Hf3Ni2IrGa3 in P-62m / r²SCAN / hafnium 5d occupation number per atom: 3.0 / centre of gravity of the occupied Hf 5d states with respect to the Fermi energy: -2.62 eV / nickel 3d occupation number per atom: 8.8 / centre of gravity of the occupied Ni 3d states with respect to the Fermi energy: -2.35 eV / iridium 5d occupation number per atom: 8.0 / centre of gravity of the occupied Ir 5d states with respect to the Fermi energy: -3.09 eV
GaMn₄Mo in No. 216 / r²SCAN / gallium 4p occupation number per atom: 2.6 / centre of gravity of the occupied Ga 4p states with respect to the Fermi energy: -3.85 eV
CsH2Te in Cmcm / r²SCAN+rVV10 / cesium 5p occupation number per atom: 6.0 / centre of gravity of the occupied Cs 5p states with respect to the Fermi energy: -10.04 eV / hydrogen 1s occupation number per atom: 1.0 / centre of gravity of the occupied H 1s states with respect to the Fermi energy: -8.66 eV / tellurium 5s occupation number per atom: 1.9 / centre of gravity of the occupied Te 5s states with respect to the Fermi energy: -11.02 eV
Co₂FeHfB in No. 123 / r²SCAN / hafnium 5d occupation number per atom: 3.0 / centre of gravity of the occupied Hf 5d states with respect to the Fermi energy: -3.20 eV / iron 3d occupation number per atom: 6.9 / centre of gravity of the occupied Fe 3d states with respect to the Fermi energy: -2.38 eV / cobalt 3d occupation number per atom: 7.9 / centre of gravity of the occupied Co 3d states with respect to the Fermi energy: -2.43 eV
K3Rh2Cl9 in P63/mmc / r²SCAN+rVV10 / potassium 3p occupation number per atom: 6.0 / mean energy of the filled potassium 3p states measured from the valence band edge: -12.40 eV / rhodium 4d occupation number per atom: 7.6 / mean energy of the filled rhodium 4d states measured from the valence band edge: -2.19 eV / chlorine 3p occupation number per atom: 5.4 / mean energy of the filled chlorine 3p states measured from the valence band edge: -2.70 eV
Pt₆Pd₅Fe in No. 71 / r²SCAN / iron 3d occupation number per atom: 6.3 / centre of gravity of the occupied Fe 3d states with respect to the Fermi energy: -4.04 eV / palladium 4d occupation number per atom: 9.2 / centre of gravity of the occupied Pd 4d states with respect to the Fermi energy: -2.88 eV / platinum 5d occupation number per atom: 9.0 / centre of gravity of the occupied Pt 5d states with respect to the Fermi energy: -3.22 eV
Nb2VRh in Ama2 / r²SCAN / niobium 4d occupation number per atom: 4.3 / centre of gravity of the occupied Nb 4d states with respect to the Fermi energy: -2.37 eV / vanadium 3d occupation number per atom: 3.8 / centre of gravity of the occupied V 3d states with respect to the Fermi energy: -1.67 eV / rhodium 4d occupation number per atom: 8.1 / centre of gravity of the occupied Rh 4d states with respect to the Fermi energy: -3.40 eV
NaCu2NbS4 in Ama2 / r²SCAN / copper 3d occupation number per atom: 9.6 / mean energy of the filled copper 3d states measured from the valence band edge: -2.12 eV / niobium 4d occupation number per atom: 4.1 / sulfur 3p occupation number per atom: 4.7 / mean energy of the filled sulfur 3p states measured from the valence band edge: -3.05 eV
C6H14S2Te in P-1 / r²SCAN+rVV10 / carbon 2p occupation number per atom: 3.3 / mean energy of the filled carbon 2p states measured from the valence band edge: -4.93 eV / hydrogen 1s occupation number per atom: 0.7 / mean energy of the filled hydrogen 1s states measured from the valence band edge: -4.69 eV / tellurium 5s occupation number per atom: 1.9 / mean energy of the filled tellurium 5s states measured from the valence band edge: -10.02 eV
Zr6C2O3N in C2/m / r²SCAN / zirconium 4d occupation number per atom: 2.7 / centre of gravity of the occupied Zr 4d states with respect to the Fermi energy: -4.05 eV / carbon 2p occupation number per atom: 3.3 / centre of gravity of the occupied C 2p states with respect to the Fermi energy: -4.15 eV / oxygen 2p occupation number per atom: 5.0 / centre of gravity of the occupied O 2p states with respect to the Fermi energy: -6.90 eV
CaLaZnAl in F-43m / r²SCAN / aluminum 3p occupation number per atom: 2.7 / centre of gravity of the occupied Al 3p states with respect to the Fermi energy: -1.28 eV
RuSb₂O₆ in No. 136 / r²SCAN / ruthenium 4d occupation number per atom: 6.5 / centre of gravity of the occupied Ru 4d states with respect to the Fermi energy: -1.90 eV / antimony 5s occupation number per atom: 0.9 / centre of gravity of the occupied Sb 5s states with respect to the Fermi energy: -10.22 eV / antimony 5p occupation number per atom: 1.1 / centre of gravity of the occupied Sb 5p states with respect to the Fermi energy: -7.81 eV
CdLi₂SiS₄ in No. 31 / r²SCAN / cadmium 4d occupation number per atom: 10 / mean energy of the filled cadmium 4d states measured from the valence band edge: -7.38 eV / silicon 3p occupation number per atom: 2.2 / sulfur 3p occupation number per atom: 5.0 / mean energy of the filled sulfur 3p states measured from the valence band edge: -1.79 eV
Cs2MgU3O12 in R-3m / r²SCAN / cesium 5p occupation number per atom: 5.9 / centre of gravity of the occupied Cs 5p states with respect to the Fermi energy: -6.69 eV / uranium 6d occupation number per atom: 1.7 / centre of gravity of the occupied U 6d states with respect to the Fermi energy: -3.19 eV / uranium 5f occupation number per atom: 2.5 / centre of gravity of the occupied U 5f states with respect to the Fermi energy: -1.88 eV
MnPd9Pt2 in P4/mmm / r²SCAN / manganese 3d occupation number per atom: 5.4 / centre of gravity of the occupied Mn 3d states with respect to the Fermi energy: -2.77 eV / palladium 4d occupation number per atom: 9.3 / centre of gravity of the occupied Pd 4d states with respect to the Fermi energy: -2.67 eV / platinum 5d occupation number per atom: 9.0 / centre of gravity of the occupied Pt 5d states with respect to the Fermi energy: -2.90 eV
Pd₂₀Y₃Ge₆ in No. 225 / r²SCAN / yttrium 4d occupation number per atom: 1.8 / centre of gravity of the occupied Y 4d states with respect to the Fermi energy: -2.92 eV / palladium 4d occupation number per atom: 9.3 / centre of gravity of the occupied Pd 4d states with respect to the Fermi energy: -3.11 eV / germanium 4s occupation number per atom: 1.3 / centre of gravity of the occupied Ge 4s states with respect to the Fermi energy: -9.95 eV